At the r2SCAN meta-GGA level, Zn migration by the vacancy mechanism in TiAl3 (I4/mmm) (on Al's site, paired with a vacancy of Al) (remark: not checked against measurements; an upper bound; activation energies built on it missed their lab check) shows a migration barrier (within the (001) plane) of 1.13 eV, a upper bound on the migration barrier (in all three dimensions) of 1.56 eV and a top of the highest hop in which the guest moves (above the lowest guest-vacancy pair) of 1.10 eV. At the DFT (PBEsol) level, diffusion of the Ir self-interstitial along the coincidence interface of IrAl(110) with Ta-terminated WC-type TaN(0001) (lattices matched 9:16 by surface cells, in-plane rotation 5.9°, TaN lattice strained to fit by -0.4% and -4.2%) (remark: the same calculation in r2SCAN missed its lab check; an idealized interface; a path might leave an antisite behind; may depend on the cell's width) shows a migration barrier (along [001]) of 1.53 eV, a migration barrier (along [1-10]) of 1.53 eV, a migration barrier in the easiest direction minus the bulk's of 0.91 eV and a migration barrier in the easiest direction minus the bulk's, plus the segregation energy of -2.81 eV. According to HSE06 hybrid DFT, diffusion of interstitial Ca in Ge (path: the lowest for long-range travel, charge +2) has a migration barrier of 1.45 eV. According to DD-r2SCAN, O migration by the vacancy mechanism in wurtzite AlN (P63mc) (path: the lowest for long-range travel within one plane, on N's site, paired with a vacancy of N, charge +2) (remark: the pair may not be bound; not checked against measurements) has a migration barrier of 4.63 eV. At the RPBE level, a single Si vacancy at the Si-terminated LuSi(110) surface (CrB type) (bulk-terminated, minimum-surface-energy termination) (remark: the same calculation in r2SCAN missed its lab check on pure metals' adatoms; a lower path may exist; uses lower magnetic states in which it wasn't relaxed) shows a migration barrier (along [001]) of 1.00 eV, an activation energy of diffusion, formation plus migration (along [001], stoichiometric crystal at 300 °C) of 1.37 eV, a migration barrier (across [001]) of 2.31 eV and an activation energy of diffusion, formation plus migration (across [001], stoichiometric crystal at 300 °C) of 2.67 eV. At the DFT (PBEsol) level, diffusion of interstitial Li in monoclinic HfO₂ (path: the lowest for long-range travel within one plane, charge +1) (remark: not checked against measurements) shows a migration barrier of 1.21 eV, a migration volume (positive if pressure raises the barrier) of 1.8 Å³, a slope of the migration barrier with tensile biaxial strain in the (001) plane of -45 meV/% and a slope of the migration barrier with tensile strain under uniaxial stress along [100] of 25 meV/%. According to RPBE, diffusion of interstitial H in orthorhombic NiSi (Pnma, #62) (path: the lowest for long-range travel along one line) (remark: not checked against measurements) has a migration barrier of 0.28 eV, a migration volume (positive if pressure raises the barrier) of 1.8 Å³, a slope of the migration barrier with tensile biaxial strain in the (001) plane of 17 meV/% and a slope of the migration barrier with tensile strain under uniaxial stress along [100] of 18 meV/%. At the HSE06 on r2SCAN geometries level, vacancy-assisted Ni migration in TiAlN₂ (I4₁/amd, #141) (ordered alloy, substitutional on the N site, paired with a N vacancy) (remark: not checked against measurements; a hybrid on so coarse a k-mesh is unreliable in a metal; activation energies built on it missed their lab check) shows a migration barrier (in all three dimensions) of 3.59 eV. At the r2SCAN meta-GGA level, the Al adatom on the Al/Cu-terminated (001) surface of C2/m CuAl (ideal bulk cut, most stable termination, unit cell with β = 125°) (remark: this method missed its lab check on pure metals' adatoms) shows a migration barrier (along [0-10]) of 0.47 eV, an activation energy of diffusion, formation plus migration (along [0-10], stoichiometric crystal at 300 °C) of 0.92 eV, a migration barrier (across [0-10]) of 0.95 eV and an activation energy of diffusion, formation plus migration (across [0-10], stoichiometric crystal at 300 °C) of 1.39 eV. According to r2SCAN meta-GGA, the point defect V(Pd) in PdSi (Pnma, #62) (remark: this method missed its lab check on diffusion in compounds) has a migration barrier (along b) of 1.58 eV and an activation energy of diffusion, formation plus migration (along b, stoichiometric crystal at 300 °C) of 2.38 eV. At the r2SCAN meta-GGA level, H migration by the interstitial mechanism in anatase TiO2 (I41/amd) (path: the lowest for long-range travel within one plane, charge +1) (remark: not checked against measurements) shows a migration barrier of 0.49 eV. According to DFT (PBEsol), diffusion of the pair of substitutional S and a vacancy on Si sites along the (211) twin boundary in C11b WSi2 (remark: not checked against measurements) has a migration barrier (along [1-20]) of 1.58 eV, a migration barrier (along [21-5]) of 1.99 eV, a migration barrier in the easiest direction minus the bulk's of 0.36 eV and a migration barrier in the easiest direction minus the bulk's, plus the segregation energy of -0.99 eV. According to RPBE, the Os vacancy on Si-terminated CsCl-type OsSi(111) (ideal cut, lowest-energy termination) (remark: the same calculation in r2SCAN missed its lab check on pure metals' adatoms; a lower path may exist; this ideal face wouldn't be stable in equilibrium) has a migration barrier of 2.92 eV and an activation energy of diffusion, formation plus migration (stoichiometric crystal at 300 °C) of 3.36 eV. According to DFT (PBEsol), the point defect Alᵢ in RhAl (Pm3̄m, #221) (remark: the same calculation in r2SCAN missed its lab check on diffusion in compounds; a lower path may exist) has a migration barrier of 0.27 eV and an activation energy of diffusion, formation plus migration (stoichiometric crystal at 300 °C) of 8.07 eV. According to RPBE, V_AlV_Ir in Al₃Ir (P6₃/mmc, #194) (remark: the same calculation in r2SCAN missed its lab check on diffusion in compounds; a lower path may exist; the crystal distorts easily, so it may depend on the cell) has a migration barrier (in the basal plane) of 2.75 eV. According to DFT (PBEsol), Mg-vacancy-assisted migration of Mg-site Ga in MgO (path: the lowest for long-range travel, charge -1) (remark: not checked against measurements) has a migration barrier of 1.98 eV.